Crystal; Space group; System; Functional; Computed energy gap [eV]
ZnPbTi4N2; P-6m2, hexagonal; -0.8% biaxial strain in the (0001) plane; HSE06; 0.00